First-principles data

Zr2NiPt [Amm2]
functional: r²SCAN
DOS(E_F) (with SOC): 0.46 per eV per atom
E_coh (SOC): 6.04 eV/atom

La4SnBi2Se [P2/m]
functional: r2SCAN+rVV10
DOS(E_F) (with SOC): 0.14 per eV per atom

La3Ir4Sn4 [I-43m]
functional: r²SCAN
DOS(E_F) (with SOC): 0.22 per eV per atom

Sr2MgAu3Al4 [P-4m2]
functional: r²SCAN
DOS(E_F) (with SOC): 0.43 per eV per atom